First-principles data

PBE run on rock-salt BaS (space group Fm-3m), P substituting for S, 1 in 16 (remark: doubtful) finished: M_tot per cell = 1 μ_B